Calculated properties

Within DFT (r2SCAN), an O atom (bonded to 1 In and 3 Zn at 1.95 to 2.06 Å) in reduced-density amorphous InGaZnO<sub>4</sub> (ρ = 4.75 g cm⁻³) (non-defective cell, melt-quench realization 3) (remark: such values missed their lab check; a learned potential made the glass) is found to have a quadrupole coupling C_Q of ¹⁷O of -2.58 MHz and a field-gradient asymmetry η of 0.54. Within PBEsol ΔSCF on r²SCAN+rVV10 geometries, an O atom (in C5H10O2; bonded to C, and to Si of the surface) of reacted tBuCOOH (turned into C6H13O2 (with CH3 from the slab, on Si)) on (101) face of alpha-cristobalite SiO<sub>2</sub> with 2.4 O-bound trimethylsilyl groups and 2.4 OH groups per square nanometre (surface coverage 0.61 nm⁻²) (remark: its lab check passed, but had no case like this; one of several forms of this termination; other products may be lower) is found to have a core-level O 1s binding energy (from the vacuum level of the adsorbate-free surface, calibrated to one measured line) of 537.04 eV and a core-level O 1s binding-energy shift (relative to the substrate's own line) of -0.18 eV.